Within PBEsol ΔSCF on r2SCAN+rVV10 geometries, a surface Ru atom (bonded to 9 Ru, and to As of the adsorbate; 1.2 Å below the adsorbate-free surface's top heavy atom) beside intact adsorbed AsH3 on (0001) face of ruthenium with 25% of its hcp hollows filled by oxygen in a 2×2 superstructure (θ = 0.99 nm⁻²) (remark: its lab check passed, but had no case like this; at best metastable, as a reacted form is lower) is found to have a core-level Ru 3d5/2 binding energy (from the Fermi level, calibrated to one measured line) of 279.66 eV and a core-level Ru 3d5/2 binding-energy shift (relative to the substrate's own line) of -0.33 eV.